Calculated properties

## NaMoCl6 (R-3), neutral antisite sodium on the molybdenum sublattice, supercell size: 32 atoms
r²SCAN results
mean radial displacement of the defect's first coordination shell (positive outward): 0.422 Å
largest atomic shift in the host crystal: 0.425 Å

## TiRhCu4 (F-43m), neutral antisite titanium on the rhodium sublattice, supercell size: 24 atoms
r²SCAN results
mean radial displacement of the defect's first coordination shell (positive outward): 0.017 Å
largest atomic shift in the host crystal: 0.139 Å

## Cs3RbCd2Pb2 (Pm), neutral Pb vacancy (site 2 of 2), 32-atom cell
r²SCAN results
mean radial displacement of the defect's first coordination shell (positive outward): -0.152 Å
largest atomic shift in the host crystal: 0.402 Å

## Zr3S4Te2 (P3m1), neutral Zr vacancy (site 3 of 3), 36-atom cell
r2SCAN+D3(BJ) results
remark: doubtful: the cell, or its vacuum, may be too small for this result
mean radial displacement of the defect's first coordination shell (positive outward): -0.048 Å
largest atomic shift in the host crystal: 0.413 Å

## Ga4Al3P3As4 (Cm), neutral antisite arsenic on the aluminum sublattice (next to 1 As and 3 P), supercell size: 28 atoms
HSE06 results
mean radial displacement of the defect's first coordination shell (positive outward): 0.129 Å
largest atomic shift in the host crystal: 0.147 Å

## Cd5HgTe6 (R3), neutral cadmium vacancy (site 2 of 3), supercell size: 24 atoms
r²SCAN results
mean radial displacement of the defect's first coordination shell (positive outward): -0.190 Å
largest atomic shift in the host crystal: 0.228 Å

## SrCaPd4In2 (P-6m2), neutral palladium vacancy (11-fold site), supercell size: 32 atoms
r²SCAN results
mean radial displacement of the defect's first coordination shell (positive outward): 0.006 Å
largest atomic shift in the host crystal: 0.198 Å

## Mg7ZnO8 (Pmmm), neutral Mg vacancy (site 3 of 4), 32-atom cell
r²SCAN results
mean radial displacement of the defect's first coordination shell (positive outward): 0.137 Å
largest atomic shift in the host crystal: 0.157 Å

## D019 WIr3, neutral iridium vacancy, supercell size: 24 atoms
r²SCAN results
mean radial displacement of the defect's first coordination shell (positive outward): -0.034 Å
largest atomic shift in the host crystal: 0.075 Å

## Y2Ir4GeSi3 (P-4m2), neutral iridium vacancy (site 1 of 3), supercell size: 30 atoms
r²SCAN results
mean radial displacement of the defect's first coordination shell (positive outward): -0.075 Å
largest atomic shift in the host crystal: 0.106 Å

## RhPt (I4_1/amd), neutral antisite platinum on the rhodium sublattice, supercell size: 32 atoms
r²SCAN results
mean radial displacement of the defect's first coordination shell (positive outward): 0.019 Å
largest atomic shift in the host crystal: 0.023 Å

## Fe3PtPd2 (Pmmm), neutral Fe-on-Pt antisite, 36-atom cell
r²SCAN results
mean radial displacement of the defect's first coordination shell (positive outward): -0.023 Å
largest atomic shift in the host crystal: 0.049 Å

## MnCrAlO4 (Imma), neutral manganese vacancy, supercell size: 28 atoms
r²SCAN results
mean radial displacement of the defect's first coordination shell (positive outward): 0.082 Å
largest atomic shift in the host crystal: 0.101 Å

## Cd3ZnSe2Te2 (Pmm2), neutral tellurium vacancy (next to 2 Cd and 2 Zn), supercell size: 32 atoms
HSE06 results
mean radial displacement of the defect's first coordination shell (positive outward): -0.138 Å
largest atomic shift in the host crystal: 0.814 Å

## In5Al3As8 (Cm), neutral In vacancy (site 4 of 5), 32-atom cell
PBEsol results
mean radial displacement of the defect's first coordination shell (positive outward): -0.281 Å
largest atomic shift in the host crystal: 0.545 Å

## TaW6Al (P4/mmm), neutral tantalum vacancy, supercell size: 32 atoms
r²SCAN results
mean radial displacement of the defect's first coordination shell (positive outward): -0.084 Å
largest atomic shift in the host crystal: 0.084 Å